antifluorite Mg2Ge in Fm-3m / r2SCAN / lattice thermal conductivity in its best direction at 300 K by the Boltzmann equation in r2SCAN: 10.14 W/(m K) / rise in the lattice thermal conductivity in r2SCAN at 300 K with one isotope of each element: 7.0 %
As1 Be1 P1 Sn1 in Cc / r2SCANh / formation energy: -0.3 eV/atom
Ge2 Hf1 O6 in C2/c / r2SCAN+rVV10 / net magnetic moment: 0.0 μB/atom
(102)-oriented As2 Be1 Ge1 surface in I-42d / r2SCAN / surface energy: 1.0 J/m2
Hf3 Na1 Te6 in P-3m1 / optB86b-vdW / volume: 29 Å³/atom
Bi3 In4 Pb1 in I4/mcm / r2SCAN / net magnetic moment: 0.0 μB/atom
Ba1 Cd1 O1 Te1 in P4/nmm / r2SCAN (remark: the magnetic order is undecided) / largest atomic moment: 0.08 μB / magnetisation: 0.01 T / size of the spin polarisation at Fermi level: 73 %
Be1 S4 Zn3 in I-42m / r2SCAN / electronic permittivity: 5.33 / lowest optical vibration at Γ: 105 cm⁻¹ / highest vibration at Γ, with the longitudinal shift: 548 cm⁻¹ / mean frequency of the polar vibrations: 276 cm⁻¹